Computed values

Compound  Symmetry  Case  Method  Remark  ω_max(Γ) [cm-1]
MgGa2SiP4  I-42m  on the lattice of MgGa2SiAs4  r2SCAN meta-GGA  without LO-TO splitting  405
ScNaO2  R-3m, No. 166  at 12 GPa  HSE06 hybrid DFT  without LO-TO splitting  802
PtPdFe2Mn2  P2/m, No. 10  same cell size and shape as Mn2Fe2PdNi  DFT (PBEsol)  doubtful; without LO-TO splitting  359
orthorhombic SnAg3  -  under biaxial strain of +2% in the (001) plane, other dimensions fixed  MACE-MPA-0 (machine-learned potential)  without LO-TO splitting  116